Calculated properties

Crystal & System & Method & Remark & Energy referenced to the AbC AcB stacking order [meV per unit cell] & d$_{int}$ (distance between the layers' facing atomic planes) [Å] \\
\hline
an antiparallel bilayer of SnSe2 in AbC CbA stacking & at -4% biaxial strain, sites lettered from the bottom, anions in capitals & rev-vdW-DF2 & not checked against measurements; sensitive to the choice of valence shells & 83.74 & 3.759 \\